Calculated properties

Calculations on monoclinic Ag₂BiPO₆ (space group C2/m) with hybrid DFT (HSE06) yield a ⟨d⟩ from the Bi site to its 2 NNs of 2.015 Å.
Calculations on tetragonal MnPd (space group P4/mmm) (+2% (001) biaxial strain) with PBEsol+SOC (remark: not the ground state) yield a maximum spin magnetic moment on a single atom of 3.877 μ_B and a largest magnitude of the atomic orbital moment μ_L of 0.029 μ_B. When unstrained MnPd (CuAuI type, P4/mmm) is measured, the ordered moment is 4.4 μB (for Mn, 298 K, neutron diffraction).